{"compound": "bond scission of adsorbed CHCCHCHCCH that gives CHCCHCHCC* and H* on rhodium (100)", "method": "r2SCAN+rVV10//rev-vdW-DF2", "remark": "not checked against measurements", "reaction energy at infinite separation of the adsorbed species [eV]": -0.03}
{"compound": "HCHO* → CH2* + O* step on iridium(111) carrying 2.5 preadsorbed N,N'-dimethylacetamidinate (Me-amd) ligands per nm²", "system": "1.61 nm² cell, Me-amd: N,N'-dimethylacetamidinate", "method": "rev-vdW-DF2", "remark": "not checked against measurements", "reaction energy at infinite separation of the adsorbed species [eV]": -0.04}
{"compound": "Si(111), with one H on each top Si atom", "system": "etch step (*Si)2SiI2 → the surface without it + SiI2(g) (SiI2 leaving; once the site has reacted with 1 HI), 1.15 nm² cell", "method": "r2SCAN+rVV10", "remark": "this method missed its lab check on desorption", "reaction energy to separated products [eV]": 2.90}
{"compound": "SiO2(101) (α-cristobalite, 4.9 single silanols/nm²)", "system": "reaction O-Zr(C5H5)(NMe2)2* + O → O-Zr(C5H5)(NMe2)(NMeCH2)* + OH (hydrogen abstraction by a radical; following O-H* + ZrCp(NMe2)3 → O-Zr(C5H5)(NMe2)2* + HNMe2; the grafted Zr is bonded to one O of the surface), calculated in a cell of 1.63 square nanometers", "method": "RPBE//r2SCAN+rVV10", "remark": "not checked against measurements", "energy of the separated products relative to the separated reactants [eV]": -0.77}
{"compound": "*CCHCHCHC → *CCHCHCC + *H on the Al/Ru-terminated RuAl(110) facet", "method": "RPBE//rev-vdW-DF2", "remark": "not checked against measurements", "reaction energy at infinite separation of the adsorbed species [eV]": 0.56}
{"compound": "CHNC* fragmentation step giving CH* + CN* on an Pt(111) slab", "method": "RPBE//rev-vdW-DF2", "remark": "not checked against measurements", "reaction energy at infinite separation of the adsorbed species [eV]": -0.33}